Calculated properties

formula & symmetry & system & method & remark & enthalpy of formation [eV/atom] \\
\hline
BaPt2Ge & #194 & - & r2SCAN meta-GGA & - & -0.76 \\
barium tin oxide & #166 & - & SevenNet-0 (machine-learned potential) & - & -2.15 \\
Y5As & #166 & - & DFT-LDA & doubtful: it includes the strain energy of another functional's geometry & -0.36 \\
RbKNaSb & #187 & - & SevenNet-l3i5 (machine-learned potential) & - & -0.44 \\
NbW2Se4Te2 & #156 & - & r²SCAN+rVV10 & - & -0.51 \\
BaLuCuS3 & #63 & - & MACE-MPA-0 (machine-learned potential) & - & -1.70 \\
HfZr5N5 & #12 & - & MS-B86bl & doubtful: it includes the strain energy of another functional's geometry & -1.56 \\
YHf4Mn5 & P4/mmm & - & PET-OMat-S (machine-learned potential) & - & -0.07 \\
ReNb2WSe8 & #25 & - & r²SCAN+rVV10 & - & -0.78 \\
K4Ca4AsP3 & #2 & - & r2SCAN meta-GGA & - & -0.98 \\
InGa3As2P2 & #25 & - & r2SCAN meta-GGA & - & -0.44 \\
Au4SnGeSb2 & #74 & Imma order with 62% unlike pairs & HSE06 hybrid DFT & doubtful: it includes the strain energy of another functional's geometry & 0.06 \\
Pt3Pd2Cu & #164 & - & vdW-DF3-opt2 & - & -0.07 \\
Sc2OsAg & #123 & - & RPA@PBEsol & doubtful: it includes the strain energy of another functional's geometry & -0.41 \\
Ni3AgCuAl3 & #25 & - & GGA-PBEsol & - & -0.26 \\
KSrSb & #129 & - & GGA-PBEsol & - & -0.74 \\
Ag12InSn2 & I4/m & - & TM & doubtful: it includes the strain energy of another functional's geometry & -0.06 \\
Sr3Ag2Zn2As4 & #164 & - & GGA-PBEsol & - & -0.71 \\
FeRhNi2 & P4/mmm & - & r2SCAN meta-GGA & - & -0.13 \\
V2Rh3 & #139 & - & MACE-MPA-0 (machine-learned potential) & - & -0.35 \\
Pb2MgSnS4 & #166 & - & HSE06 hybrid DFT & - & -0.72 \\
YZrSbO6 & #163 & - & r2SCAN meta-GGA & - & -2.99 \\
CuMoF6 & P-3 & - & WC & doubtful: it includes the strain energy of another functional's geometry & -1.97 \\
La3Pt2O7 & #139 & - & r²SCAN+rVV10 & - & -2.24 \\